First-principles data

Within GGA-PBEsol, monoclinic Hf2TiNbN4 [P2/m, #10] is found to have a bulk modulus B0 of 292 GPa.

NaBiF4 [P4/mmm] was studied in DFT-LDA, where its bulk modulus B0 equals 74 GPa.